DFT results

[RPBE//rev-vdW-DF2] the reaction CCHCH(C)O* → CCHO* + CHC* on Ir(211) (remark: not checked against measurements): reaction energy (each species adsorbed separately) = -1.13 eV
[a collision-limit estimate on ωB97M(2)//PBE0-D3(BJ)] gas-phase reaction NiBr → Ni + Br (remark: not checked against measurements; a ground state's spin is unsure): log10 of an upper bound on the high-pressure rate constant in s⁻¹ (200 °C) = -24.3, log10 of an upper bound on the high-pressure rate constant in s⁻¹ (300 °C) = -17.5, log10 of an upper bound on the high-pressure rate constant in s⁻¹ (400 °C) = -12.7
[DFT-r2SCAN] CoSi2 in Fm-3m, free-standing 1.74 nm thick (111) film, 17 atomic layers, both faces Si-terminated and cut 1.53 Å above the next Si layer (remark: this method missed its lab check on elements' work functions): work function = 5.75 eV
[optB88-vdW//rev-vdW-DF2] the reaction 6 Ir(s) + Si2H6(g) → 2 Ir3Si(s) + 3 H2(g) (remark: not checked against measurements): electronic reaction energy = -3.03 eV, reaction free energy with each gas at 1 bar (200 °C) = -4.03 eV, reaction free energy with each gas at 1 bar (300 °C) = -4.21 eV, reaction free energy with each gas at 1 bar (400 °C) = -4.39 eV
[rev-vdW-DF2] the reaction AlH(CH3)Cl* → Al(CH3)Cl* + H* on Al/Ni-terminated NiAl(110) (remark: this method missed its lab check): activation barrier from the adsorbed reactant = 0.08 eV, energy of the transition state relative to the gas-phase reactant = -1.86 eV
[scalar-relativistic r2SCAN] free pair of neutral neon and sulfur atoms, for the lowest state found, signed by the polarity of the sulfur end: dipole moment (0.35 Å apart) = 1.28 D, dipole moment (0.4 Å apart) = -0.42 D, dipole moment (0.45 Å apart) = -0.27 D, dipole moment (0.5 Å apart) = -1.53 D, dipole moment (0.6 Å apart) = -4.23 D, dipole moment (0.7 Å apart) = -4.91 D
[r2SCAN-D4//ωB97X-D3(BJ)] gas-phase dissociative electron attachment e⁻ + C3H8 → nPr⁻ + H, parent molecule: propane (remark: not checked against measurements): thermochemical threshold energy at 0 K = 4.27 eV
[LAK on r2SCAN geometries] a-InGaZnO (In:Ga:Zn = 1:1:2), In atom (bonded to 5 O; 2.65 Å from the defect) at interstitial H (charge +1; as a hydroxyl; nearest metals In at 2.5 Å, In at 2.6 Å, Zn at 2.7 Å, In at 2.8 Å and Zn at 2.8 Å) (remark: such values missed their lab check, which had only other elements; a learned potential made the glass): quadrupole coupling C_Q of ¹¹⁵In = -332 MHz
[DFT-PBEsol] S substituting for Al at the coincidence interface of Al3Sc(111) with Ti-terminated TiN(111), one solute atom per 0.87 nm², matched at 1:4 surface cells, rotated by 0°, TiN strained by -3.4% and -3.4% (remark: not checked against measurements; an idealized interface, with no sites tried inside the TiN): segregation energy from a substitutional site in bulk Al3Sc (negative if bound) (most stable site) = -0.80 eV
[ωB97M-V//ωB97X-D3(BJ)] gaseous In(hmds), name: (bis(trimethylsilyl)amido)indium (remark: not checked against measurements): vertical ionization energy = 8.14 eV, adiabatic ionization energy = 7.63 eV, vertical electron affinity = 0.09 eV, adiabatic electron affinity = 0.33 eV, anion vertical detachment energy = 0.48 eV
[r2SCAN+rVV10//rev-vdW-DF2] NH3 adsorbed on Si-terminated ZrSi2(021) (axes c < a < b) (remark: the same calculation in rev-vdW-DF2 missed its lab check): adsorption energy (negative if bound) = -1.02 eV
[B2GP-PLYP-D3(BJ)//ωB97X-D3(BJ)] the gas-phase ion-pair formation e⁻ + BeCl → Be⁺ + Cl⁻ + e⁻ (remark: not checked against measurements): thermochemical threshold energy at 0 K = 9.45 eV